According to r²SCAN with spin–orbit coupling, electrons as charge carriers in Hg3Se2S (Cc, no. 9) (remark: The undoped crystal's own electrons and holes change the coefficient by 10 μV/K or more up to 10¹⁸ per cm³ at 300 K, up to 10¹⁹ at 600 K and up to 10¹⁹ at 900 K, and the second set's often at heavier doping and lower temperature too. Those values hang on the gap, and on giving electrons and holes the same relaxation time. r2SCAN can close a real gap. HSE06 gives these bands no gap) has a Seebeck coefficient at 300 K (doping 1e+18 per cm³) of -64 μV/K, a Seebeck coefficient at 300 K (doping 1e+19 per cm³) of -64 μV/K and a Seebeck coefficient at 300 K (doping 1e+20 per cm³) of -22 μV/K.

According to r²SCAN with spin–orbit coupling, electrons in CdZnSn2As4 (I-4) (remark: The undoped crystal's own electrons and holes change the coefficient by 10 μV/K or more up to 10¹⁸ per cm³ at 600 K and up to 10¹⁸ at 900 K, and the second set's often at heavier doping and lower temperature too. Those values hang on the gap, and on giving electrons and holes the same relaxation time. r2SCAN usually makes a gap too narrow. HSE06 gives these bands a gap of 0.45 eV) has a Seebeck coefficient at 300 K (doping 1e+18 per cm³) of -68 μV/K and a Seebeck coefficient at 300 K (doping 1e+19 per cm³) of -35 μV/K.

According to r²SCAN with spin–orbit coupling, p-type carriers in ordered Ba0.5Ca0.5O (Pnma, no. 62) has a Seebeck coefficient at 300 K (doping 1e+18 per cm³) of 595 μV/K, a Seebeck coefficient at 300 K (doping 1e+19 per cm³) of 398 μV/K, a Seebeck coefficient at 300 K (doping 1e+20 per cm³) of 211 μV/K and a Seebeck coefficient at 300 K (doping 1e+21 per cm³) of 77 μV/K.

According to HSE06 with spin–orbit coupling, p-type carriers in Mg2ScNbN4 (P2/m, no. 10) has a Seebeck coefficient at 300 K (doping 1e+18 per cm³) of 480 μV/K, a Seebeck coefficient at 300 K (doping 1e+19 per cm³) of 290 μV/K, a Seebeck coefficient at 300 K (doping 1e+20 per cm³) of 147 μV/K and a Seebeck coefficient at 300 K (doping 1e+21 per cm³) of 72 μV/K.

According to HSE06 with spin–orbit coupling, holes in AgGaSeS (Cc) has a Seebeck coefficient at 300 K (doping 1e+18 per cm³) of 460 μV/K, a Seebeck coefficient at 300 K (doping 1e+19 per cm³) of 270 μV/K, a Seebeck coefficient at 300 K (doping 1e+20 per cm³) of 129 μV/K and a Seebeck coefficient at 300 K (doping 1e+21 per cm³) of 71 μV/K.

According to r²SCAN with spin–orbit coupling, holes in Ba6SrZr(BO3)6 (R-3) (remark: The holes are so heavy that they may hop rather than move in bands, which the calculation assumes) has a Seebeck coefficient at 300 K (doping 1e+18 per cm³) of 758 μV/K, a Seebeck coefficient at 300 K (doping 1e+19 per cm³) of 560 μV/K, a Seebeck coefficient at 300 K (doping 1e+20 per cm³) of 360 μV/K and a Seebeck coefficient at 300 K (doping 1e+21 per cm³) of 155 μV/K.

At the HSE06 with spin–orbit coupling level, electrons in Cu2HgSiSe3S (Cm) shows a Seebeck coefficient at 300 K (doping 1e+18 per cm³) of -247 μV/K, a Seebeck coefficient at 300 K (doping 1e+19 per cm³) of -91 μV/K and a Seebeck coefficient at 300 K (doping 1e+20 per cm³) of -36 μV/K.

According to r²SCAN with spin–orbit coupling, p-type carriers in CdZnTeSe (Cc, no. 9) has a Seebeck coefficient at 300 K (doping 1e+18 per cm³) of 421 μV/K, a Seebeck coefficient at 300 K (doping 1e+19 per cm³) of 240 μV/K, a Seebeck coefficient at 300 K (doping 1e+20 per cm³) of 115 μV/K and a Seebeck coefficient at 300 K (doping 1e+21 per cm³) of 38 μV/K.

At the HSE06 with spin–orbit coupling level, holes in Ca2AgScTe4 (P2/m) shows a Seebeck coefficient at 300 K (doping 1e+18 per cm³) of 424 μV/K, a Seebeck coefficient at 300 K (doping 1e+19 per cm³) of 232 μV/K, a Seebeck coefficient at 300 K (doping 1e+20 per cm³) of 84 μV/K and a Seebeck coefficient at 300 K (doping 1e+21 per cm³) of 34 μV/K.

At the HSE06 with spin–orbit coupling level, p-type carriers in BiNbO4 (Cmc2_1, no. 36) shows a Seebeck coefficient at 300 K (doping 1e+18 per cm³) of 695 μV/K, a Seebeck coefficient at 300 K (doping 1e+19 per cm³) of 498 μV/K, a Seebeck coefficient at 300 K (doping 1e+20 per cm³) of 304 μV/K and a Seebeck coefficient at 300 K (doping 1e+21 per cm³) of 151 μV/K.

According to r²SCAN with spin–orbit coupling, p-type carriers in Y3ScO6 (Cmc2_1, no. 36) has a Seebeck coefficient at 300 K (doping 1e+18 per cm³) of 680 μV/K, a Seebeck coefficient at 300 K (doping 1e+19 per cm³) of 482 μV/K, a Seebeck coefficient at 300 K (doping 1e+20 per cm³) of 283 μV/K and a Seebeck coefficient at 300 K (doping 1e+21 per cm³) of 85 μV/K.

At the HSE06 with spin–orbit coupling level, electrons as charge carriers in CaGeSe2 (Pm, no. 6) shows a Seebeck coefficient at 300 K (doping 1e+18 per cm³) of -366 μV/K, a Seebeck coefficient at 300 K (doping 1e+19 per cm³) of -183 μV/K and a Seebeck coefficient at 300 K (doping 1e+20 per cm³) of -61 μV/K.

According to HSE06 with spin–orbit coupling, electrons as charge carriers in Ti9SnO20 (C2/m, no. 12) has a Seebeck coefficient at 300 K (doping 1e+18 per cm³) of -718 μV/K, a Seebeck coefficient at 300 K (doping 1e+19 per cm³) of -520 μV/K, a Seebeck coefficient at 300 K (doping 1e+20 per cm³) of -325 μV/K and a Seebeck coefficient at 300 K (doping 1e+21 per cm³) of -143 μV/K.

According to HSE06 with spin–orbit coupling, holes in Cs2PbO3 (Cmcm) has a Seebeck coefficient at 300 K (doping 1e+18 per cm³) of 675 μV/K, a Seebeck coefficient at 300 K (doping 1e+19 per cm³) of 476 μV/K and a Seebeck coefficient at 300 K (doping 1e+20 per cm³) of 276 μV/K.

At the HSE06 with spin–orbit coupling level, p-type carriers in BaLa2ZnO5 (I4/mcm, no. 140) shows a Seebeck coefficient at 300 K (doping 1e+18 per cm³) of 526 μV/K, a Seebeck coefficient at 300 K (doping 1e+19 per cm³) of 332 μV/K, a Seebeck coefficient at 300 K (doping 1e+20 per cm³) of 170 μV/K and a Seebeck coefficient at 300 K (doping 1e+21 per cm³) of 71 μV/K.

At the r²SCAN with spin–orbit coupling level, p-type carriers in LuPt2B (P6_222, no. 180) (remark: The undoped crystal's own electrons and holes change the coefficient by 10 μV/K or more up to 10²¹ per cm³ at 300 K, up to 10²¹ at 600 K and up to 10²¹ at 900 K, and the second set's often at heavier doping and lower temperature too. Those values, of which some even have their sign reversed, hang on the overlap, and on giving electrons and holes the same relaxation time. r2SCAN can close a real gap. HSE06 gives these bands no gap) shows a Seebeck coefficient at 300 K (doping 1e+18 per cm³) of 14 μV/K, a Seebeck coefficient at 300 K (doping 1e+19 per cm³) of 14 μV/K, a Seebeck coefficient at 300 K (doping 1e+20 per cm³) of 16 μV/K and a Seebeck coefficient at 300 K (doping 1e+21 per cm³) of 22 μV/K.